compound; symmetry; system; functional; calculated smallest valence-to-conduction band gap at the same k-point [eV]
GeSi7; Amm2; -0.5% biaxial strain in the (100) plane; PBE0; 1.874
scheelite SrWO4; I41/a, no. 88; -; HSE06@PBE; 6.252